According to r²SCAN, Na₄Nb₂S₁₁ [C2] has an E_form of -0.93 eV per atom. At the r2SCAN+rVV10 level, LaOs₂B₂ [I4/mmm] shows an E_form of -0.40 eV per atom. At the r2SCAN+rVV10 level, Ba₉La₂S₁₂ [C2/m] shows an E_form of -2.42 eV per atom. At the r²SCAN level, Y₄Bi₃As [P4/nmm] shows an E_form of -1.27 eV per atom. At the r2SCAN+rVV10 level, Cd3ZnTe4 [I-42m] shows an E_form of -0.52 eV per atom. At the r2SCAN+rVV10 level, CuAsO₂ [Pbcm] shows an E_form of -0.93 eV per atom. At the HSE level, Mg7Zn3O10 [Cmmm] shows an E_form of -2.39 eV per atom. At the B3LYP level, Au₁₇InAl₁₈S₃₆ [Amm2] shows an E_form of -0.90 eV per atom. According to r²SCAN, La2TmRu2 [I4/mmm] has an E_form of -0.26 eV per atom. At the HSE level, LiMn₁₁Ge₁₁O₃₃(CO₃) [P1] shows an E_form of -1.80 eV per atom. At the r²SCAN level, MgTaN₂ [I4₁/amd] shows an E_form of -1.29 eV per atom. At the r²SCAN level, CaGd₃Y₄N₈ [I4/mmm] shows an E_form of -1.72 eV per atom.